Computed values

Formula  Symmetry  Theory  Average nearest-neighbor distance around Br (CN = 14) [Å]  Average nearest-neighbor distance around Cl (CN = 14) [Å]
Br1 Ca4 Cl1 H6  C2/m  DFT-r2SCAN  3.187  3.162